underdense amorphous InGaZnO4 of density 4.75 g/cm³, O atom (bonded to 1 In and 2 Zn; 3.03 Å from the defect) at interstitial H (charge -1; as a hydroxyl; nearest metals Ga at 2.3 Å, Zn at 2.5 Å, Ga at 2.7 Å, Ga at 2.8 Å and Zn at 3.0 Å); DFT-r2SCAN (remark: such values missed their lab check; a learned potential made the glass; it may ionize in a larger cell; metals trap two of the electrons, and in HSE06 such forms are almost never as stable as charge +1; includes a lasting rearrangement of the glass); nuclear quadrupole coupling constant C_Q of ¹⁷O 4.23 MHz; quadrupole asymmetry parameter η 0.07
a-In-Zn-O (cation ratio In:Zn = 1:2), O atom (bonded to 3 In and 1 Zn; 3.84 Å from the defect) at interstitial H (charge +1; as a hydroxyl; nearest metals Zn at 2.5 Å, Zn at 2.6 Å, In at 2.6 Å, In at 2.6 Å and Zn at 2.8 Å); DFT-r2SCAN (remark: such values missed their lab check; a learned potential made the glass); nuclear quadrupole coupling constant C_Q of ¹⁷O 2.67 MHz; quadrupole asymmetry parameter η 0.87
amorphous In2O3 (a-In2O3), O atom (bonded to 3 In; 3.06 Å from the defect) at an O vacancy (charge +2; the missing O was bonded to 3 In; nearest metals In at 2.5 Å, In at 2.9 Å, In at 3.2 Å, In at 3.6 Å and In at 3.8 Å); DFT-r2SCAN (remark: such values missed their lab check; a learned potential made the glass; includes a lasting rearrangement of the glass); nuclear quadrupole coupling constant C_Q of ¹⁷O -4.45 MHz; quadrupole asymmetry parameter η 0.86
amorphous In-Ga-Zn oxide (In:Ga:Zn = 3:1:2), O atom (bonded to 3 In and 1 Zn at 2.00 to 2.33 Å), defect-free, quenched sample 3; LAK on r2SCAN geometries (remark: such values missed their lab check; a learned potential made the glass); nuclear quadrupole coupling constant C_Q of ¹⁷O -1.98 MHz
a-Ga-Zn-O (cation ratio Ga:Zn = 5:1), O atom (bonded to 2 Ga and 1 Zn at 1.83 to 1.96 Å), quenched sample no. 1, free of defects; HSE06 on r2SCAN geometries (remark: such values missed their lab check; a learned potential made the glass); nuclear quadrupole coupling constant C_Q of ¹⁷O 4.98 MHz
amorphous oxide with a metal composition of In:Ga:Zn = 5:1:3, O atom (bonded to 2 In, 1 Ga and 1 Zn; 3.07 Å from the defect) at an O vacancy (charge 0; the missing O was bonded to 1 Ga and 2 Zn; nearest metals Ga at 1.6 Å, Zn at 1.7 Å, Zn at 1.7 Å, Zn at 3.0 Å and Zn at 3.2 Å); HSE06 on r2SCAN geometries (remark: such values missed their lab check; a learned potential made the glass); nuclear quadrupole coupling constant C_Q of ¹⁷O 3.24 MHz
a-In-Zn-O (cation ratio In:Zn = 1:3), O atom (bonded to 1 In and 3 Zn at 1.97 to 2.14 Å), quenched sample no. 3, free of defects; DFT-r2SCAN (remark: such values missed their lab check; a learned potential made the glass); nuclear quadrupole coupling constant C_Q of ¹⁷O -2.20 MHz; quadrupole asymmetry parameter η 0.57
amorphous oxide with a metal composition of In:Ga:Zn = 4:2:3, O atom (bonded to 2 Ga and 1 Zn; 2.69 Å from the defect) at interstitial H (charge -1; as H on metal; nearest metals In at 1.8 Å, Ga at 2.3 Å, Ga at 2.7 Å, Zn at 2.8 Å and Zn at 3.0 Å); LAK on r2SCAN geometries (remark: such values missed their lab check; a learned potential made the glass; usually not the lowest form at this charge); nuclear quadrupole coupling constant C_Q of ¹⁷O 5.12 MHz